Simulation summary

compound & space group & system & theory & remark & result \\
\hline
Al2AsSb & P-4m2 & - & DFT (r2SCAN) & - & lowest zone-centre optic mode frequency (negative when imaginary) 87.66 cm⁻¹ \\
HfZrS$_{4}$ & P-3m1, no. 164 & +4.5% biaxial strain in the (0001) plane, other dimensions held & PBE+D3(BJ) & doubtful & average ε$_{∞}$ 8.365; zero-frequency electronic refractive index (directional average) 2.892 \\
diamond (C) & - & -0.5% biaxial strain in the (001) plane & SCC-DFTB (tight binding) & - & strain-induced change in total energy 1.156 meV per atom; mean in-plane stress σ$_{∥}$ (positive = tensile) -6.644 GPa \\
SnSiO$_{4}$ & C222$_{1}$, no. 20 & - & DFT (PBEsol) & - & directionally averaged hole effective mass (harmonic mean) 3.917 m_0 \\
AuSn2 & Fm-3m & - & DFT (PBEsol) & - & electronic density of states near the Fermi level (within about 0.2 eV) 0.537 states/eV per atom \\
Ga$_{4}$N$_{2}$PAs & Pm, no. 6 & +1.6% biaxial strain in the (010) plane & DFT (PBEsol) & - & average volume per atom 16.4 A^3/atom \\
CdZn$_{3}$Sn$_{2}$O$_{8}$ & Imm2, no. 44 & - & RPBE & - & calculated minimum direct energy gap 0.803 eV \\
HfTiGe2Si2 & F222 & -3% uniaxial strain along [100] & DFT (PBEsol) & doubtful & strain-induced change in total energy 11.68 meV per atom \\